Simulation summary

1. substrate-free Hf0.5Zr0.5O2 film with a thickness of 5 cation layers, cut parallel to the (111) plane of the polar Pca21 crystal, polar axis c, Hf and Zr in alternate planes, at +1.5% biaxial strain, bare: one-shot HSE06 on r2SCAN+rVV10 orbitals and geometries (remark: not checked against measurements; the k-mesh can miss a band edge) ionization potential E_vac − E_VBM at the positively polarized surface 6.51 eV, VBM depth below the vacuum level of the negative polar face 7.80 eV, electron affinity (positive polarization face) 2.17 eV, electron affinity (EA) on the face with negative polarisation charge 3.45 eV, computed band gap (counting any surface states) 4.34 eV